First-principles data

Crystal, Space group, System, Theory, Remark, Result
CoNi3Si8, Pm-3m, "Zn substituting for Ni, 1 in 6", DFT (PBE), -, DOS near EF (about ±0.4 eV) 0.273 states/eV per atom
tetragonal Sc2PCl3, P4/mmm, -, DFT (PBE), doubtful, DOS near EF (about ±0.4 eV) 0.277 states/eV per atom
CdGeAs2, Amm2, "In substituting for Ge (site 1 of 2), 25% In", PBE+D3(BJ), "doubtful: the average over energy may be far from the value at the Fermi level itself, and can even change the other way", DOS near EF (about ±0.4 eV) 0.251 states/eV per atom
monoclinic W2ReMoS7Se, Pm, -, optB88-vdW, -, DOS near EF (about ±0.4 eV) 0.226 states/eV per atom
CoNi2Ge6, Immm, -, DFT (PBE), -, DOS near EF (about ±0.4 eV) 0.393 states/eV per atom
RuIr2NiSi8, Cmmm, "Zn substituting for Ir, 1 in 4", r2SCAN+rVV10, -, DOS near EF (about ±0.4 eV) 0.254 states/eV per atom
GeSi3C3Sn, Pm, -, DFT (LDA), -, DOS near EF (about ±0.4 eV) 0.085 states/eV per atom
orthorhombic CoNi2Si6, Immm, "Sb-for-Si substitution (next to 2 Co and 2 Ni), 1 in 24", r2SCAN+SOC, -, DOS near EF (about ±0.4 eV) 0.167 states/eV per atom
orthorhombic Ge2SiC, Pmn21, "neutral vacancy on the C sublattice, 32-atom cell", DFT (r2SCAN), -, DOS near EF (about ±0.4 eV) 0.262 states/eV per atom
tetragonal CoNiSi4, P4/mmm, "As-for-Si substitution, under -1% of biaxial strain in the (001) plane, 12.5% As", DFT (PBE), -, DOS near EF (about ±0.4 eV) 0.202 states/eV per atom
monoclinic HfTi3Si4, Pm, "W-for-Hf substitution, 1 in 4", DFT (r2SCAN), -, DOS near EF (about ±0.4 eV) 0.371 states/eV per atom
trigonal Cd2ZnO3, P-3m1, -, PBEsol+D3(BJ), -, DOS near EF (about ±0.4 eV) 0.030 states/eV per atom
trigonal WSiC2, P3m1, -, DFT (PBEsol), -, DOS near EF (about ±0.4 eV) 0.295 states/eV per atom
orthorhombic CoRh2Ir, Pmm2, -, DFT (PBE), -, DOS near EF (about ±0.4 eV) 1.318 states/eV per atom; spin polarization P close to the Fermi level -2.82 %; highest spin moment of any atom 1.941 μB; formation energy referenced to the Pmm2 phases of Co3Ir and Rh3Ir -1.611 meV atom⁻¹
rhombohedral ZrTi4N5, R-3m, -, DFT (PBE), -, DOS near EF (about ±0.4 eV) 0.393 states/eV per atom
orthorhombic Ni3AgCu2Sn2, Cmmm, "Zn-for-Cu substitution (next to 8 Ni and 4 Sn), 25% Zn", PW91, -, DOS near EF (about ±0.4 eV) 0.443 states/eV per atom
MnAl6, Cmcm, "Ti substituting for Mn, 1 in 4", DFT (PBEsol), -, DOS near EF (about ±0.4 eV) 0.454 states/eV per atom
orthorhombic Mg3CoSi2O8, Pmc21, -, DFT (PBEsol), doubtful, DOS near EF (about ±0.4 eV) 0.259 states/eV per atom; spin polarization P close to the Fermi level -99.96 %
cubic NbMoCo4, F-43m, "Fe-for-Co substitution, 25% Fe", DFT (r2SCAN), -, DOS near EF (about ±0.4 eV) 1.003 states/eV per atom; spin polarization P close to the Fermi level -14.30 %; M_tot per cell 8.504 μB; highest spin moment of any atom 2.738 μB
SbNbSe4, -, "Pb substituting for Sb in a sheet, under +3% of biaxial strain in its plane, 25% Pb", DFT (r2SCAN), -, DOS near EF (about ±0.4 eV) 0.199 states/eV per atom
CsCl-type LiPd, Pm-3m, -, RPBE, -, DOS near EF (about ±0.4 eV) 0.316 states/eV per atom
tetragonal V2H (divanadium hydride), I41/amd, "N-for-H substitution, 25% N", DFT (r2SCAN), -, DOS near EF (about ±0.4 eV) 0.499 states/eV per atom
tetragonal Si3C2Ge, I-4m2, -, DFT (PBE), -, DOS near EF (about ±0.4 eV) 0.199 states/eV per atom
tetragonal Li2FeCoP2, P-4m2, "Cu-for-Li substitution, 1 in 8", DFT (LDA), -, DOS near EF (about ±0.4 eV) 0.324 states/eV per atom